Simulation summary

Q: What does r2SCAN give for an In atom (bonded to 6 O; 2.53 Å from the defect) at interstitial H (charge -1; as a hydroxyl; nearest metals In at 2.2 Å, In at 2.5 Å, Zn at 2.5 Å, In at 2.9 Å and Zn at 3.2 Å) in amorphous indium zinc oxide with an atomic In:Zn ratio of 2:1 (remark: such values missed their lab check, which had only other elements; a learned potential made the glass; it may ionize in a larger cell; metals trap two of the electrons, and in HSE06 such forms are almost never as stable as charge +1)?
A: The ¹¹⁵In NMR quadrupolar coupling parameter C_Q is 159 MHz and the η (EFG) is 0.58.